Sr5Te4Se [I4/mmm] by r²SCAN+rVV10 -> electron mass (in the ab plane) 0.34 m_e, electron mass (along c) 0.43 m_e
SiTeI [C2/m] by r²SCAN+rVV10 -> electron mass (along b) 0.11 m_e, electron mass (at 15° from the normal to the ab plane) 0.34 m_e, electron mass (at 15° from a) 1.5 m_e
CaLa4Si3O13 [P63] by DFT (r2SCAN) -> electron mass (in the ab plane) 4.7 m_e, electron mass (along c) 5.4 m_e
RaAmO3 [R-3c] by DFT (r2SCAN) -> electron mass (in the ab plane) 3.1 m_e, electron mass (along c) 3.1 m_e
Ba4Ti11O26 [P1] by DFT (r2SCAN) -> electron mass (along a) 1.2 m_e, electron mass (at 9° from the normal to the ac plane) 19 m_e
MgAm2VO6 [C2/m] by r²SCAN+U -> electron mass (at 12° from the normal to the bc plane) 2.6 m_e, electron mass (along b) 6.8 m_e, electron mass (at 12° from c) 8.4 m_e
Rb2K2OsO4 [C2/m] by DFT (r2SCAN) -> electron mass (at 7° from a) 6.5 m_e, electron mass (along b) 7.5 m_e, electron mass (at 7° from the normal to the ab plane) 22 m_e
Ba3CeRe2N8 [P-3m1] by DFT (r2SCAN) -> electron mass (in the ab plane) 26 m_e
KNiPS4 [P42/mnm] by r²SCAN+rVV10 -> electron mass (in the ab plane) 0.79 m_e, electron mass (along c) 4.1 m_e
Tl2Np2HfS6 [C2/m] by r²SCAN+rVV10 -> electron mass (along b) 0.60 m_e, electron mass (at 3° from a) 1.5 m_e, electron mass (at 3° from the normal to the ab plane) 3.0 m_e
Tl3Pm2YSe6 [C2/m] by r²SCAN+rVV10 -> electron mass (along a) 0.51 m_e, electron mass (along b) 0.56 m_e, electron mass (normal to the ab plane) 5.8 m_e
CrGeSbO6 [P42nm] by r²SCAN+U -> electron mass (in the ab plane) 0.38 m_e, electron mass (along c) 0.37 m_e
Cs3NaIn2Br6 [C2/m] by r²SCAN+rVV10 -> electron mass (at 7° from a) 0.55 m_e, electron mass (along b) 0.56 m_e, electron mass (at 7° from the normal to the ab plane) 1.0 m_e
C8H6BrCl3O [P-1] by r²SCAN+rVV10 -> electron mass (at 27° from [111]) 2.4 m_e, electron mass (at 29° from [1−10]) 3.0 m_e, electron mass (at 26° from [10−1]) 4.5 m_e
raspite (PbWO4) [P21/c] by DFT (r2SCAN) -> electron mass (at 8° from c) 1.7 m_e, electron mass (along b) 5.6 m_e, electron mass (at 8° from the normal to the bc plane) 13 m_e
LiY(CN2)2 [Pbcn] by DFT (r2SCAN) -> electron mass (along a) 1.4 m_e, electron mass (along b) 1.7 m_e, electron mass (along c) 1.9 m_e